| crystal | space group | theory | electron effective mass [electron masses] |
|---|---|---|---|
| TlYSeS | P63mc, No. 186 | r2SCAN+rVV10 | 0.63 |
| Rb2LiPS4 | P-1, No. 2 | r2SCAN+rVV10 | 1.50 |
| CaLaFeTaO6 | Pc, No. 7 | r2SCAN+U | 7.00 |
| K4YPu3O12 | I4/mmm, No. 139 | r2SCAN | 6.00 |
| MnH2Cl6 | C2/c | r2SCAN+U+rVV10 | 10.00 |
| TlYGeCl6 | P312, No. 149 | r2SCAN+rVV10 | 1.70 |
| C12H16O6 | P-1, No. 2 | r2SCAN+rVV10 | 11.00 |
| Ca2YWO6 | C2/m | r2SCAN+U | 1.20 |
| barium tetratitanate | Pmmn, No. 59 | r2SCAN | 2.40 |
| RbNaCdTe2 | I-4m2, No. 119 | r2SCAN+rVV10 | 0.20 |
| PbInI2Cl | Cmcm, No. 63 | r2SCAN+rVV10 | 0.46 |
| SbO(PO4) | C2/c, No. 15 | r2SCAN | 0.65 |
| CsRuBr6 | F-43m | r2SCAN+rVV10 | 1.40 |
| Na3Bi2SbS6 | C2/m, No. 12 | r2SCAN | 0.29 |
| wurtzite-stannite Ag2HgSnSe4 | - | HSE06+SOC | 0.08 |
| K2(H6TeO6)(NO3)2·2H2O | P21/c | r2SCAN | 2.10 |
| KReF5 | C2/c, No. 15 | r2SCAN | 1.70 |
| NaAgBe2Cl6 | C2/c, No. 15 | r2SCAN | 0.56 |
| cobalt phosphoselenide | Pbca, No. 61 | r2SCAN | 1.30 |
| K2MgSiSe4 | I-42m | r2SCAN+rVV10 | 0.55 |
| nickel stannate | R3c, No. 161 | r2SCAN+U | 0.30 |
| stannite-type copper magnesium tin selenide | - | r2SCAN | 0.09 |
| Na3Bi2NpSe6 | C2/m, No. 12 | r2SCAN+rVV10 | 0.68 |
| BaMgSbF | P4/nmm | r2SCAN+rVV10 | 0.39 |